Formula  System  Method  Remark  Result
Ru(0001), with a quarter layer of O in hcp hollows (2×2)  band of the antisymmetric C-H stretch of CH3 bonded to N (the lower in wavenumber of 2 such; 2 modes per cell) at the reacting site after the step SiMe3(NMe2) → SiMe3* + NMe2*, 1.0 nm² cell  PBEsol  such values missed their lab check in r2SCAN+rVV10; the product may have lower forms  intensity-weighted ⟨ν̃_harm⟩ 2965 cm⁻¹
hydroxylated monoclinic HfO2(-111), with 2.3 terminal OH and 2.3 bridging OH per nm²  band of the torsion of OH bonded to Hf (mixed with the motion of the slab's own bonds; one mode per cell) at the reacting site before the step O-H* + Si(nPr)Cl3 → O-Si(nPr)Cl2* + HCl, 1.3 nm² cell  rev-vdW-DF2  such values missed their lab check in r2SCAN+rVV10; less sure, as it couples to atoms that were held  band position (harmonic approximation) 544 cm⁻¹